Task: estimate the GGA-PBE result for the lanthanum bismuth aluminum oxide La2BiAlO6 (P4/mmm).
Answer: heat of formation -2.30 eV/atom

Task: estimate the MACE-MPA-0 (machine-learned potential) result for the lead mercury zinc telluride PbHg2ZnTe4 (P1).
Answer: heat of formation -0.25 eV/atom

Q: What does GGA-PBEsol give for intermetallic Mg2Ni3Ga (R-3m)?
A: The heat of formation is -0.36 eV/atom.

Task: estimate the LAK result for the barium calcium zirconium oxide BaCaZr2O6 (P4/mmm).
Answer: heat of formation -3.56 eV/atom